Calculated properties

1. anatase titanium dioxide in I4₁/amd, Ni substitutional on Ti (Ni(Ti)), charge -2, spin 1, about D2d symmetry, nucleus: Ti with 6 O at 1.86 to 2.03 Å, 2.99 Å from the atom with the most spin, mean of 4 alike: r2SCAN on HSE06 geometries spin density integrated over the atom's Voronoi cell 0.002 electrons
2. 4H-silicon carbide, Be substitutional on Si (Be(Si)), 4H polytype, charge 0, spin 1, on the hexagonal site of Si, about Cs symmetry, nucleus: C with 4 Si at 1.89 to 1.91 Å, 3.01 Å from the atom with the most spin, mean of 2 alike: r2SCAN on HSE06 geometries spin density integrated over the atom's Voronoi cell 0.063 electrons
3. baddeleyite (zirconium dioxide), Sc substitutional on Zr (Sc(Zr)), charge 0, spin 1/2, about C1 symmetry, nucleus: Sc with 7 O at 2.06 to 2.35 Å, part of the defect, 2.2 Å from the atom with the most spin: DD-PBE0 on HSE06 geometries (remark: a lower, rearranged state exists) spin density integrated over the atom's Voronoi cell -0.009 electrons
4. monoclinic hafnia, Si–Mg complex (Si(Hf)–Mg(Hf)), charge -1, spin 1/2, about C1 symmetry, nucleus: Hf with 7 O at 2.00 to 2.26 Å, 2.2 Å from the atom with the most spin: PBEsol on HSE06 geometries (remark: this charge is never the stable one) spin density integrated over the atom's Voronoi cell -0.010 electrons
5. hexagonal lanthana, Sn substitutional on La (Sn(La)), charge -2, spin 1/2, about C1 symmetry, nucleus: La with 7 O at 2.34 to 3.04 Å, 3.67 Å from the atom with the most spin: DD-PBE0 on HSE06 geometries (remark: this charge is never the stable one) spin density integrated over the atom's Voronoi cell 0.046 electrons
6. diamond cubic silicon in Fd3̄m, Fe–Au complex (Feᵢ–Au(Si)), charge -1, spin 2, about Cs symmetry, nucleus: Si with 4 Si at 2.33 to 2.36 Å, 4.74 Å from the atom with the most spin, mean of 2 alike: PBEsol on HSE06 geometries (remark: the ground state is unsure; another electronic state than HSE06's; not a gapped ground state in this method) spin density integrated over the atom's Voronoi cell 0.048 electrons
7. zinc-blende Si₀.₅Ge₀.₅ in F4̄3m, P–P complex (P(Si)–P(Ge)), an ordered alloy, charge +1, spin 1/2, about C3v symmetry, nucleus: Ge with 4 Si at 2.40 Å, 6.19 Å from the atom with the most spin, mean of 3 alike: HSE06 spin density integrated over the atom's Voronoi cell 0.017 electrons, s contribution to the site's PAW-sphere spin magnetisation 0.003 electrons, p-projected spin magnetization within the atom's PAW sphere 0.005 electrons, N_d↑ − N_d↓ in the atom's PAW sphere 0.001 electrons
8. ZrSiO4 in I41/amd, Y on Zr's site next to interstitial H, charge -1, spin 1/2, about C1 symmetry, nucleus: Zr with 8 O at 2.16 to 2.35 Å and 1 H at 2.55 Å, with the most spin: r2SCAN on HSE06 geometries (remark: this charge is never the stable one) spin density integrated over the atom's Voronoi cell 0.648 electrons
9. ordered Hf₀.₅Zr₀.₅O₂ in Pc, W–C complex (W(Hf)–C(O)), polar orthorhombic phase, Hf and Zr in alternate (001) planes, charge -1, spin 1/2, on the O site with 1 Hf and 2 Zr at a mean 2.11 Å, about C1 symmetry, nucleus: Zr with 6 O at 2.05 to 2.25 Å and 1 C at 2.22 Å, 3.17 Å from the atom with the most spin: PBEsol on HSE06 geometries spin density integrated over the atom's Voronoi cell 0.024 electrons
10. wurtzite gallium nitride, N–Mn complex (Nᵢ–Mn(Ga)), charge -1, spin 2, about Cs symmetry, nucleus: Mn with 5 N at 1.92 to 2.12 Å, part of the defect and with the most spin: PBEsol on HSE06 geometries spin density integrated over the atom's Voronoi cell 3.606 electrons
11. diamond-cubic Ge in Fd-3m, Au on Ge's site, at the measured lattice, charge 0, spin 1/2, about Cs symmetry, nucleus: Ge with 3 Ge at 2.41 to 2.47 Å and 1 Au at 2.48 Å, 3.89 Å from the atom with the most spin: HSE06 (remark: sensitive to the k-mesh) spin density integrated over the atom's Voronoi cell -0.007 electrons, s contribution to the site's PAW-sphere spin magnetisation -0.002 electrons, p-projected spin magnetization within the atom's PAW sphere -0.009 electrons, N_d↑ − N_d↓ in the atom's PAW sphere 0.003 electrons
12. α-aluminum oxide, Y–La complex (Y(Al)–La(Al)), charge +2, spin 1, about C1 symmetry, nucleus: Y with 9 O at 2.03 to 2.83 Å, part of the defect, 6.12 Å from the atom with the most spin: HSE06 spin density integrated over the atom's Voronoi cell -0.007 electrons, s contribution to the site's PAW-sphere spin magnetisation -0.001 electrons, p-projected spin magnetization within the atom's PAW sphere -0.003 electrons, N_d↑ − N_d↓ in the atom's PAW sphere -0.009 electrons, f component of the site's PAW-sphere spin magnetisation 0.001 electrons
13. bixbyite In2O3 in Ia-3, Os on In's site, charge +1, spin 1, on the In site with 6 O at a mean 2.18 Å, about Ci symmetry, nucleus: Os with 6 O at 1.99 to 2.05 Å, part of the defect and with the most spin: r2SCAN on HSE06 geometries spin density integrated over the atom's Voronoi cell 1.488 electrons
14. 2H-aluminum nitride, Y–Be complex (Y(Al)–Be(Al)), charge 0, spin 1/2, about C1 symmetry, nucleus: Y with 5 N at 2.13 to 2.87 Å, part of the defect, 2.19 Å from the atom with the most spin: PBEsol on HSE06 geometries spin density integrated over the atom's Voronoi cell 0.052 electrons
15. beta-silicon nitride in P6₃/m, vacancy–Hf complex (V(N)–Hf(Si)), charge -2, spin 1/2, on the N site with 3 Si at a mean 1.74 Å, about Cs symmetry, nucleus: Si with 3 N at 1.80 to 1.82 Å, 2.62 Å from the atom with the most spin, mean of 2 alike: HSE06 spin density integrated over the atom's Voronoi cell 0.099 electrons, s contribution to the site's PAW-sphere spin magnetisation -0.006 electrons, p-projected spin magnetization within the atom's PAW sphere 0.007 electrons, N_d↑ − N_d↓ in the atom's PAW sphere 0.011 electrons
16. zircon-type hafnium silicate, Ti substitutional on Hf (Ti(Hf)), charge -2, spin 1, about Cs symmetry, nucleus: Ti with 8 O at 2.12 to 2.71 Å, part of the defect and with the most spin: r2SCAN on HSE06 geometries spin density integrated over the atom's Voronoi cell 1.691 electrons